First-principles data

When MnFe3 (C2/m, no. 12) is calculated with LDA (remark: doubtful), the formation energy per atom is -0.1 eV atom⁻¹.

We ran r²SCAN on CdMg3S3Te (P3m1) (-1% biaxial strain in the (0001) plane) and found that its a-axis lattice constant is 4.144 Å, its lattice parameter c is 13.71 Å, its density is 3.331 g cm⁻³, its mean distance to the closest neighbouring atom is 2.499 Å, its d_min(S–first shell) is 2.442 Å and its distance from S to its farthest first-shell neighbor is 2.552 Å.